DFT results

At the r2SCAN level, Ni3GaAl3 (Ia-3d) shows a shear modulus G of 94 GPa and an E-modulus of 234 GPa. According to r2SCAN, Fe₂CoSn (#63) has a shear modulus G of 57 GPa and an E-modulus of 148 GPa. At the r2SCAN level, MnGaSi (#129) shows a shear modulus G of 135 GPa and an E-modulus of 325 GPa. According to r2SCAN, sillimanite (Al₂SiO₅) has a shear modulus G of 94 GPa and an E-modulus of 239 GPa. Measurements on it find a shear modulus of 92.9 GPa (sillimanite) and a Young's modulus of 236 GPa (sillimanite, single crystal, isotropic average). At the r2SCAN+rVV10 level, HBO₂ (metaboric acid) (#29) shows a shear modulus G of 99 GPa and an E-modulus of 217 GPa. According to r2SCAN, BeGeO₃ (#63) has a shear modulus G of 97 GPa and an E-modulus of 252 GPa. At the r2SCAN level, ScPtAs (F-43m) shows a shear modulus G of 51 GPa and an E-modulus of 134 GPa. At the r2SCAN level, TaPtCu (#40) shows a shear modulus G of 76 GPa and an E-modulus of 207 GPa. According to r2SCAN, Nb₂Se₃ (#11) has a shear modulus G of 44 GPa and an E-modulus of 109 GPa. At the r2SCAN+U level, Sr2MoO4 (Pccn) shows a shear modulus G of 39 GPa and an E-modulus of 106 GPa. According to r2SCAN+U+rVV10, CuFe₅O₈ (#216) has a shear modulus G of 66.6 GPa and an E-modulus of 178 GPa. At the r2SCAN level, Mn2RhPd2 (Cmmm) shows a shear modulus G of 70 GPa and an E-modulus of 184 GPa. At the r2SCAN level, Sc2RhIr11Sn2B2 (P4mm) shows a shear modulus G of 131 GPa and an E-modulus of 337 GPa. At the r2SCAN+U level, NiAl₂GeO₆ (#146) shows a shear modulus G of 135 GPa and an E-modulus of 341 GPa. According to r2SCAN, FeBe₃ (#59) has a shear modulus G of 133 GPa and an E-modulus of 284 GPa. At the r2SCAN level, LiSc₂Cr₃O₆(CO₃)₂ (#2) shows a shear modulus G of 45 GPa and an E-modulus of 114 GPa. According to r2SCAN+U, TiV₂O₆ (#43) has a shear modulus G of 68 GPa and an E-modulus of 180 GPa. At the r2SCAN+U level, CrP₂O₇ (#4) shows a shear modulus G of 46 GPa and an E-modulus of 112 GPa. According to r2SCAN+rVV10, CdBr2Cl3 (P-1) has a shear modulus G of 8 GPa and an E-modulus of 20 GPa. At the r2SCAN level, BaSiN₂ (#64) shows a shear modulus G of 41 GPa and an E-modulus of 108 GPa. According to r2SCAN, YThCrCoSi4 (Pmmn) has a shear modulus G of 76 GPa and an E-modulus of 188 GPa. According to r2SCAN, CaMgCu₄ (#216) has a shear modulus G of 33 GPa and an E-modulus of 89 GPa. According to LDA, LiPtSb (#194) has a shear modulus G of 25 GPa and an E-modulus of 69 GPa. According to r2SCAN, LuZrO₃F (#166) has a shear modulus G of 88 GPa.